[r2SCAN+rVV10] CoCp2 adsorbed on bare MgO(100), coverage 0.71 per nm², intact: shortest nonbonded distance from adsorbate C to surface Mg = 2.88 Å, largest change in Co-C bond length on adsorption = -0.026 Å, largest change in C-C bond length on adsorption = 0.012 Å